First-principles data

Compound	Symmetry	System	Functional	Remark	Result
ordered V3Te0.5Se1.5	Amm2	-	rev-vdW-DF2	doubtful: it relaxed to a cell whose proportions differ from the given one's by over 8%	density of states within about 0.4 eV of the Fermi energy 0.773 states/eV per atom; mixing energy relative to V3Te2 and V3Se2 in the I4/mmm structure 4.371 meV per atom
yttrium palladium gold boride YPd3AuB	P-31m	neutral B vacancy (V(B)), 36-atom cell	GGA-PBEsol	-	density of states within about 0.4 eV of the Fermi energy 0.351 states/eV per atom
SrBi2O6	P-31m	(11-20) surface, 5.6 Å film	PET-MAD-S 1.6+D3(BJ) (machine-learned potential)	-	γ_surf 1.15 J m⁻²
ordered Hf0.5Zr0.5S0.5Se1.5	Cm	nanosheet, 3 layers	HISS	doubtful	EA 5.08 eV
V3CrSe8	R-3m	-	HSE03	doubtful: the cells may be in different spin or electronic states, so their differences needn't come from the stated change	density of states within about 0.4 eV of the Fermi energy 0.336 states/eV per atom; spin polarization near EF 65.83 %; largest atomic spin magnetic moment 3.001 μ_B
W (wolfram)	Pm-3n	substitutional Sc impurity (Sc(W)) (12-fold site), 1 in 32	r²SCAN	-	lattice parameter a 5.064 Å; avg. dopant–NN distance (12 neighbors) 2.866 Å; volumetric strain based on volume per atom 0.567 %
ordered HgS0.125Te0.875	Fmm2	substitutional Ag on the Hg site (Ag(Hg)) (site 2 of 4), 1 in 16	LDA	doubtful: it includes the strain energy of another functional's geometry	ΔE_sub 0.50 eV
SrTiO3 (strontium titanium trioxide)	R-3	(10-11) surface, 4.4 Å film	HSE	-	γ_surf 0.60 J m⁻²